Computed values

PBEsol on r2SCAN geometries run on Ti3SiC2 in P63/mmc, Ag migration by the vacancy mechanism, on Si's site, paired with a vacancy of Si (remark: the same calculation in r2SCAN missed its lab check) finished: activation energy of diffusion at a fixed vacancy concentration = 0.72 eV
DD-RSH-CAM run on MgSe4Zn3 in P-43m, Cr_Zn center, an ordered alloy (remark: this method missed its lab check on levels) finished: emission width at 300 K (electron capture at charge +1) = 0.39 eV
LC-ωPBE-D3(BJ)/SMD//B3LYP-D4 run on the aqueous oxidation of the Ge-H bond of GeH3-H by H2SO5, 3 further explicit waters, etchant at 1 mol/L, its parts already together, one-step oxidation (remark: this method missed its lab check; B3LYP-D4 and ωB97M-V disagree, so the saddle may be misplaced; ωB97M-V's barriers for Ge and SiGe are far above those from measured etch rates) finished: Gibbs energy barrier at 25 °C (largest rise from the reactants or any minimum reached first) = 147.0 kJ/mol, log10 of the Eyring rate per bond in s⁻¹ (25 °C, 1 mol/L of preassociated etchant) = -13.0
r²SCAN run on rutile O2Sn, Rh_Sn center, in its lowest form at each charge (remark: not checked against measurements) finished: transition level above valence band (+1/0) = 0.49 eV, pressure coefficient of the transition level's height above the valence band (+1/0) = 5 meV/GPa, pressure coefficient of the transition level's depth below the conduction band (+1/0) = 48 meV/GPa
PBEsol on rescaled r2SCAN geometries run on CW in P-6m2, substrate-free layer, 1.28 nm thick, parallel to the (0001) plane, 9 atomic layers, both faces W-terminated, with 6.8 F atoms/nm² adsorbed in an ordered layer on the top face (remark: not checked against measurements) finished: adsorption energy per F atom (against ½ F2, negative if bound, without zero-point energy) = -3.86 eV
r2SCAN + T-matrix run on GaInO4Zn in R3m, H_i center, ordered model, charge +1 (remark: not checked against measurements; the defect's scattering is probably a little low; a charged defect's resonance can depend on the cell's size; the real, disordered material conducts heat much less well; rough, as an atom is too loosely held to be harmonic) finished: lowest resonant phonon-scattering frequency (sharp or broad, from the scattering phase shifts) = 2.4 THz
r2SCAN on HSE06 geometries run on HfO4Zr in Pc, N_O–Y_Zr center, polar orthorhombic phase, Hf and Zr in alternate (001) planes, charge +3, spin 1/2, on the O site with 1 Hf and 2 Zr at a mean 2.11 Å, about C1 symmetry, nucleus: O with 1 N at 1.33 Å, 2 Hf at 2.24 to 2.25 Å and 1 Zr at 2.69 Å, 1.33 Å from the atom with the most spin (remark: in a test radical the isotropic part was over 25% off the all-electron value) finished: isotropic ¹⁷O hyperfine coupling a = -32.2 MHz, axial ¹⁷O hyperfine coupling b (A∥ = a + 2b) = -38.3 MHz
r²SCAN run on wurtzite CdS (P63mc) with Ga on 6.25% of the Cd sites (1.2×10²¹ cm⁻³), periodic array of neutral dopants, at the undoped r2SCAN+rVV10 lattice, no spin-orbit coupling (remark: the same calculation in HSE06 missed its lab check) finished: rise of the absorption edge (undoped host with as many electrons in rigid bands) = 1.576 eV, optical effective mass (undoped host with as many electrons in rigid bands) = 0.508 m_e, unscreened plasma energy (undoped host with as many electrons in rigid bands) = 1.84 eV
LDA run on polar Pca2₁ Hf0.5Zr0.5O2 with cation-site Al and anion-site H fractions of 3.12% and 1.56% respectively, stress-free, one quasi-random Zr16Hf15AlO63H cell finished: mean static permittivity (at fixed strain) = 22.6, static permittivity along the long axis a (at fixed strain) = 19.8, static permittivity along b (at fixed strain) = 24.9, static permittivity along the polar axis c (at fixed strain) = 23.2
G0W0@ωB97X-D3(BJ)//ωB97X-D3(BJ) run on gaseous MgCp2(OH2), name: aquabis(cyclopentadienyl)magnesium (remark: not checked against measurements) finished: binding energy of occupied level 14 (counted from the highest, with levels of like energy grouped) = 26.3 eV, binding energy of occupied level 15 (counted from the highest, with levels of like energy grouped) = 33.8 eV
PBEsol run on α-cristobalite SiO2(101) with 2.4 OSiMe3 and 2.4 OH per nm², band of the Si-O stretch of OH bonded to Si (one mode per cell) at the reacting site after the step O-H* + HfCl4 → O-HfCl3* + HCl, 1.6 nm² cell (remark: not checked against measurements; one of several forms of this termination; the product may have lower forms) finished: infrared intensity (per cell, field normal to the surface) = 13 km/mol
PBEsol on HSE06 geometries run on monoclinic O2Zr, N_O–Ta_Zr center, charge +1, spin 1/2, on the O site with 3 Zr at a mean 2.09 Å, about C1 symmetry, nucleus: Zr with 6 O at 2.03 to 2.26 Å and 1 N at 2.25 Å, 2.25 Å from the atom with the most spin (remark: not checked against measurements; this charge is never the stable one) finished: quadrupole coupling eQVzz/h of ⁹¹Zr = -25.3 MHz
harmonic transition-state theory on r2SCAN+rVV10//rev-vdW-DF2 run on N,N'-dimethylacetamidinate detachment step Al(N(CH3)2)2(Me-amd)(ad) → Al(N(CH3)2)2(ad) + Me-amd(ad) on the Al/Ru-terminated (110) facet of RuAl, Me-amd: N,N'-dimethylacetamidinate (remark: the same calculation in rev-vdW-DF2 missed its lab check on barriers; the slab's lower magnetic state isn't used) finished: log10 of the forward rate constant in s⁻¹ (200 °C) = 9.4, log10 of the forward rate constant in s⁻¹ (300 °C) = 10.2, log10 of the forward rate constant in s⁻¹ (400 °C) = 10.7, log10 of the backward rate constant in s⁻¹ (300 °C, per site at unit coverages) = 7.8, log10 of the reaction probability per collision from the gas (300 °C) = 0.0
r2SCAN + Landauer transport run on Ir/Ir via interface, fcc (111) on both sides, with 3.5 H atoms/nm² at the interface, listed from the bottom up, close-packed rows parallel, the two leads aligned (remark: this method missed its lab check on sharp joins of pure metals; an idealized interface) finished: specific resistance = 0.157 fΩ m², mean electron reflection probability = 22.9 %, Landauer conductance per area = 1.461 ×10¹⁵ S/m²
CCSD(T)//ωB97X-D3(BJ) run on gas-phase dissociative ionization e⁻ + BMe2(SiMe3) → BMe2 + SiMe3⁺ + 2 e⁻ (remark: not checked against measurements) finished: thermochemical threshold energy at 0 K = 9.92 eV
r²SCAN run on substitutional Si on an Mo site at the coincidence interface between tetragonal MoSi2(110) and Ru(0001), one antisite atom per 1.24 nm², matched at 7:19 surface cells, rotated by 4.2°, Ru strained by 1.6% and 1.3% (remark: this method missed its lab check; an idealized interface, with no sites tried inside the Ru; a lower structure may exist; a lower, rearranged form isn't counted; the conductor would break within itself first) finished: Rice-Wang change in the work of separation per antisite atom (negative if embrittling) (antisite atom on the Ru fracture surface) = -1.58 eV, change in the work of separation per area (antisite atom on the Ru fracture surface) = -0.20 J/m²
HISS run on interstitial H near the interface of Al2O3 on Si(001), 0.5 Å into the amorphous Al2O3 from interface 1, the upper (001) face of Si against Al2O3, bonded to 1 O at charge +1, bonded to 1 Al at charge -1 (remark: one site in one model; its depth differs with its charge; the same calculation in HSE06 missed its lab check) finished: transition level above valence band of Si (+1/-1) = 1.27 eV
LAK on r2SCAN geometries run on amorphous In-Ga-Zn oxide (In:Ga:Zn = 2:1:3), H atom (of a hydroxyl; nearest O at 0.973 and 1.88 Å; its O has Zn at 1.93 Å (which has 5 O), In at 2.10 Å (6 O)) at interstitial H (charge +1; as a hydroxyl; nearest metals Zn at 2.6 Å, Ga at 2.8 Å, In at 2.8 Å, In at 2.8 Å and Ga at 2.9 Å) (remark: such values missed their lab check, which had only other elements; a learned potential made the glass; includes a lasting rearrangement of the glass) finished: quadrupole coupling C_Q of ²H = 0.261 MHz, field-gradient asymmetry η = 0.06
r2SCAN+rVV10 on r2SCAN geometries run on molybdenum (110) (clean starting surface, added sulfur coverage 14.3 nm⁻²), recoil ejection of S from the surface, kick along the outward normal to the S atom, which has 1 S-Mo bond to the surface and is outermost, 0.84 nm² cell at 0 K (remark: the same calculation in r2SCAN missed its lab check on differences between elements' cohesive energies) finished: frozen-atom removal energy (to take neutral S far away with every atom frozen) = 4.78 eV
rev-vdW-DF2//r2SCAN+rVV10 run on O2 adsorbed on Ge(111)-(1×1)-H with monolayer H termination of the top Ge atoms, coverage 0.80 per nm², intact (remark: not checked against measurements; at best metastable, as a reacted form is lower in r2SCAN+rVV10) finished: adsorption energy (negative if bound) = -0.07 eV
r2SCAN ΔSCF on r2SCAN+rVV10 geometries run on fluorinated m-HfO2(001) with 7.6 bridging F/nm², P atom (bonded to 3 H, and to Hf of the surface) of intact adsorbed PH3, coverage 0.95 per nm² (remark: not checked against measurements; one of several forms of this termination; the surface is metastable, as it has a lower form) finished: core-level P 2p3/2 binding-energy shift (relative to P bonded to 3 H in gaseous PH3) = 0.13 eV, initial-state part of the P 2p3/2 shift (relative to P bonded to 3 H in gaseous PH3) = 1.64 eV, final-state (screening) part of the P 2p3/2 shift (relative to P bonded to 3 H in gaseous PH3) = -1.51 eV
rev-vdW-DF2 run on C6H6/Pt(111) adsorption system (remark: this method missed its lab check) finished: adsorption energy (negative if bound) = -2.06 eV, formation energy (against CH4(g) and H2(g)) = 4.31 eV
r2SCAN+rVV10 run on one V atom on a substrate-free 1T-TiS2 single layer with an isolated S vacancy in the upper atomic plane of S, where it lands from above (remark: this method missed its lab check) finished: height above the sheet's mid-plane = 2.05 Å
DD-r2SCAN run on MgO, N_O–Ti_Mg center, in its lowest form at each charge (remark: the supercell may bias an open shell's anisotropy; not checked against measurements) finished: slope of the formation energy with tensile biaxial strain in the (001) plane (charge -1, Fermi level at the valence band top, minimum over orientations) = -149 meV/%, slope of the formation energy with tensile biaxial strain in the (001) plane (charge -1, Fermi level at the valence band top, maximum over orientations) = -114 meV/%, slope of the formation energy with tensile strain under uniaxial stress along [110] (charge -1, Fermi level at the valence band top, minimum over orientations) = -70 meV/%, slope of the formation energy with tensile strain under uniaxial stress along [110] (charge -1, Fermi level at the valence band top, maximum over orientations) = -54 meV/%
r²SCAN run on H interstitial in amorphous In-Hf-O (In:Hf = 5:1), charge +1, as a hydroxyl whose O is bonded to In at 2.15 Å, In at 2.22 Å, In at 2.31 Å, with the next O 1.57 Å from H (remark: a learned potential made the glass; this method's wavenumbers just missed their lab check) finished: harmonic O-H stretch wavenumber = 2888 cm-1, O-H bond length = 1.005 Å, Bader charge of H = 0.63 e
r²SCAN run on diamond (Fd-3m) with As on 0.781% of the C sites (1.4×10²¹ cm⁻³), periodic array of neutral dopants, at the undoped r2SCAN lattice, no spin-orbit coupling (remark: not checked against measurements) finished: Fermi level above the conduction band edge (undoped host with as many electrons in jellium) = 0.272 eV
ωB97M-V/SMD//B3LYP-D4 run on Ge–O bond cleavage in Ge(OH)3-OH by HF with H3O⁺ in aqueous solution, 3 further explicit waters, etchant at 1 mol/L, its parts already together, associative path (remark: this method missed its lab check; the change with temperature is unreliable) finished: log10 of the Eyring rate per bond in s⁻¹ (80 °C, 1 mol/L of preassociated etchant) = 6.3
HSE06//r2SCAN+rVV10 run on initially bare α-Al2O3(0001), after replacing 7.3 O per nm² by S, reaction O(surface) + H2S(g) → S(surface) + H2O(g), 1.37 nm² cell (remark: not checked against measurements; a rebuilt layer, which a real surface needn't reach) finished: mean reaction energy (from zero up to this coverage) = 0.56 eV, mean reaction energy (from 5.1 per nm² up to this coverage) = 0.60 eV
rev-vdW-DF2 run on solid Cr(C7H9O2)3 (C7H9O2 has SMILES CC(=O)C1=C([O-])CCC1), molecular crystal, space group P21/c, 4 formula units per primitive cell, hypothetical packing copied from the Al analogue (remark: this method missed its lab check on differences between like compounds; this functional's sublimation energies depend on the pseudopotentials) finished: static sublimation energy (no vibrations) = 189.3 kJ/mol, sublimation enthalpy at 298 K (estimated as the static energy minus 2RT) = 184.4 kJ/mol, energy to separate the crystal into unrelaxed molecules = 195.6 kJ/mol, energy change of a free molecule on relaxing from its shape in the crystal = -6.3 kJ/mol
r2SCAN on r2SCAN+rVV10 geometries run on Ru(0001), with a quarter layer of O in hcp hollows (2×2), O atom (bonded to C, and to Ru of the surface; one of 3 alike) of intact adsorbed Cr(CO)6, coverage 0.99 per nm² (remark: at best metastable, as a reacted form is lower) finished: Bader charge of O (ground state) = -1.11 e, Bader charge of O (with the core hole, counting its charge) = -0.74 e, adsorbate's gain of Bader electrons with the core hole (which overstates the charge transfer) = 0.85
optB86b-vdW on r2SCAN geometries run on TiSi2 in Cmcm, dissolved Fe, rich limits set by the pure elements or spontaneous vacancies, ignoring other compounds (remark: not checked against measurements; this route is in doubt) finished: equilibrium activation energy of diffusion as an interstitial, from its most stable site (Ti-rich) = 3.83 eV, equilibrium activation energy of diffusion as an interstitial, from its most stable site (Si-rich) = 3.64 eV
RPBE//r2SCAN+rVV10 run on α-AlF3(01-12) at its fivefold-coordinated site, ligand transfer F* + In(CH3)3 → CH3* + InF(CH3)2, which hands CH3 to a top Al atom (originally bonded to 5 F), 1.92 nm² cell (remark: not checked against measurements) finished: adsorption energy before reaction (negative if bound) = -0.56 eV, reaction energy (from the separated reactants to the separated products) = 1.50 eV, reaction energy (from the separated reactants to the adsorbed products, before desorption) = 0.30 eV, desorption energy of the gaseous product = 1.20 eV